Computed values

r2SCAN run on BaAg3Sn2 in C2/m finished: optical dielectric constant (real part, 633 nm) = 0.41, optical dielectric constant (imaginary part, 633 nm) = 16
r2SCAN+rVV10 run on Ba-Sr-Ag-Bi compound Ba2SrAg3Bi4 in P-4m2 finished: optical dielectric constant (real part, 633 nm) = 7.3, optical dielectric constant (imaginary part, 633 nm) = 14
r2SCAN run on Y2TiRh4As3 in P-4m2 finished: optical dielectric constant (real part, 633 nm) = 10, optical dielectric constant (imaginary part, 633 nm) = 20
r2SCAN run on Y3HgCd3Ga2 in P-62m finished: optical dielectric constant (real part, 633 nm) = 6.2, optical dielectric constant (imaginary part, 633 nm) = 25
r2SCAN run on Ca-Mg-Ga compound Ca5MgGa6 in Immm finished: optical dielectric constant (real part, 633 nm) = -12, optical dielectric constant (imaginary part, 633 nm) = 14
r2SCAN run on Sr-Ag-In compound Sr2Ag2In in P4/mbm finished: optical dielectric constant (real part, 633 nm) = -7.9, optical dielectric constant (imaginary part, 633 nm) = 13
r2SCAN+rVV10 run on barium strontium arsenide BaSr2As6 in Cmmm finished: optical dielectric constant (real part, 633 nm) = -1.2, optical dielectric constant (imaginary part, 633 nm) = 7.8
r2SCAN run on yttrium indium nitride Y7In3N2 in Cmmm finished: optical dielectric constant (real part, 633 nm) = 4.2, optical dielectric constant (imaginary part, 633 nm) = 22
r2SCAN run on Zr8C3Sb2N3 in P-3m1 finished: optical dielectric constant (real part, 633 nm) = -7.1, optical dielectric constant (imaginary part, 633 nm) = 18
r2SCAN run on Sc-Ag-Ga compound Sc3AgGa2 in P-3m1 finished: optical dielectric constant (real part, 633 nm) = 1.6, optical dielectric constant (imaginary part, 633 nm) = 19
r2SCAN+rVV10 run on tin iridium sulfide SnIrS3 in P2_1/m finished: optical dielectric constant (real part, 633 nm) = 10, optical dielectric constant (imaginary part, 633 nm) = 16
r2SCAN+rVV10 run on ZrTeS in P3m1 finished: optical dielectric constant (real part, 633 nm) = -0.70, optical dielectric constant (imaginary part, 633 nm) = 12
r2SCAN run on Ca-Au-Ga-Al compound Ca2AuGa4Al3 in P-4m2 finished: optical dielectric constant (real part, 633 nm) = 0.81, optical dielectric constant (imaginary part, 633 nm) = 23
r2SCAN run on Nb-Rh-Ga compound NbRh4Ga5 in P4/mmm finished: optical dielectric constant (real part, 633 nm) = -0.63, optical dielectric constant (imaginary part, 633 nm) = 18
r2SCAN run on Sc-Mg-Pd compound Sc3Mg2Pd4 in P-3m1 finished: optical dielectric constant (real part, 633 nm) = -4.7, optical dielectric constant (imaginary part, 633 nm) = 9.0
r2SCAN+rVV10 run on tetragonal InTe in I4/mcm finished: optical dielectric constant (real part, 633 nm) = 20, optical dielectric constant (imaginary part, 633 nm) = 5.4
r2SCAN run on Ba-Pd-Au compound Ba2Pd2Au15 in R-3m finished: optical dielectric constant (real part, 633 nm) = -6.5, optical dielectric constant (imaginary part, 633 nm) = 16
r2SCAN run on CrB-type CaSi in Cmcm finished: optical dielectric constant (real part, 633 nm) = 13, optical dielectric constant (imaginary part, 633 nm) = 6.4
r2SCAN run on L12 Cu3Ag in Pm-3m finished: optical dielectric constant (real part, 633 nm) = -10, optical dielectric constant (imaginary part, 633 nm) = 5.8
r2SCAN run on La-Sc-Hf-Pt compound La2ScHfPt2 in Ibam finished: optical dielectric constant (real part, 633 nm) = -0.89, optical dielectric constant (imaginary part, 633 nm) = 20
r2SCAN run on La-Ta-Ir compound LaTa2Ir2 in I4/mmm finished: optical dielectric constant (real part, 633 nm) = 6.9, optical dielectric constant (imaginary part, 633 nm) = 21
r2SCAN run on lanthanum rhodium antimonide La2Rh6Sb in C2/m finished: optical dielectric constant (real part, 633 nm) = -7.2, optical dielectric constant (imaginary part, 633 nm) = 21
r2SCAN run on lanthanum copper tin antimonide LaCu2SnSb in P4/nmm finished: optical dielectric constant (real part, 633 nm) = 3.8, optical dielectric constant (imaginary part, 633 nm) = 22
r2SCAN run on NiCu2Au4 in I4/mmm finished: optical dielectric constant (real part, 633 nm) = -7.8, optical dielectric constant (imaginary part, 633 nm) = 19